Calculated properties

Cr2MoV2 [Amm2] was studied in r2SCAN, where its heat of formation equals 0.03 eV per atom.
Within HSE06, WRu2Zn [Fm-3m] (at 5 GPa) (remark: without LO-TO splitting) is found to have a top zone-centre optical mode of 268 cm-1.
Hf3Mg3Ni5Pd [Cmm2] was studied in PBEsol, where its V/N equals 15.4 Å^3/atom.
AlHfIrOs [F-43m] was studied in r2SCAN (remark: doubtful), where its conduction-band effective mass equals 0.40 m₀.
Within rVV10, GaAl3N3As [P3m1] is found to have a D(E) averaged from about 0.2 eV below to about 0.2 eV above EF of 0.166 states/eV per atom.
HfPbSe3Te [P3m1] (+1.6% (0001) biaxial strain) was studied in rVV10, where its D(E) averaged from about 0.2 eV below to about 0.2 eV above EF equals 0.316 states/eV per atom, its E(ε) − E(0) equals 3.685 meV/atom and its average of the two in-plane principal stresses (tension taken as positive) equals 1.283 GPa.
Al3BN2P2 [Cm] was studied in PBEsol, where its bulk modulus K equals 140 GPa.
Within r2SCAN, As3Ga3In2Sb2 [Imm2] is found to have a V/N of 27.4 Å^3/atom.